First-principles data

PBEsol ΔSCF on r2SCAN+rVV10 geometries gives a C atom (in a molecule with no bond to the surface; bonded to 3 C and Ru; one of 2 alike) of intact adsorbed tricarbonyl(2,3-dimethylbutadiene)ruthenium on amorphous Al2O3 with 7.2 OH per nm² (coverage 0.90 per nm²) (remark: not checked against measurements; one small patch, and a learned potential made the glass; the surface is metastable, as it has a lower form) a core-level C 1s binding-energy shift (relative to C bonded to 3 C and Ru in gaseous Ru(dmbd)(CO)3) of -0.53 eV.
PBEsol ΔSCF on r2SCAN+rVV10 geometries predicts that a C atom (in a molecule with no bond to the surface; bonded to H, 2 C and Ir; one of 8 alike) of intact adsorbed (1,3-cyclohexadiene)(methylcyclopentadienyl)iridium on α-cristobalite SiO2 (101) with silanol number αOH = 4.9 nm⁻² (single silanols) (surface coverage 0.61 nm⁻²) (remark: not checked against measurements) has a core-level C 1s binding-energy shift (relative to C bonded to H, 2 C and Ir in gaseous Ir(MeCp)(chd), a mean over 8 such atoms) of 0.01 eV.
PBEsol ΔSCF on r2SCAN+rVV10 geometries gives a C atom (bonded to 2 H, O and C) of intact adsorbed EtOH on aminated monoclinic HfO2(001), with 3.8 bridging NH2 and 3.8 bridging OH per nm² (coverage 0.95 per nm²) (remark: not checked against measurements; the surface is metastable, as it has a lower form) a C 1s binding energy shift relative to the C bonded to 2 H, O and C in ethanol vapor of -0.66 eV.
r2SCAN ΔSCF on r2SCAN+rVV10 geometries gives a C atom (bonded to 3 H and N; one of 8 alike) of intact adsorbed Hf(NMe2)4 on Ru(0001), with a full layer of H in fcc hollows (coverage 0.99 per nm²) (remark: not checked against measurements; partly dissociated, with a bond stretched by over 18%; a bond of the surface opens) a core-level C 1s binding-energy shift (relative to C bonded to 3 H and N in gaseous Hf(NMe2)4, a mean over 8 such atoms, after adding the adsorbate-free surface's work function) of -0.63 eV, an initial-state part of the C 1s shift (relative to C bonded to 3 H and N in gaseous Hf(NMe2)4, a mean over 8 such atoms, after adding the adsorbate-free surface's work function) of 1.02 eV and a final-state (screening) part of the C 1s shift (relative to C bonded to 3 H and N in gaseous Hf(NMe2)4, a mean over 8 such atoms, after adding the adsorbate-free surface's work function) of -1.65 eV.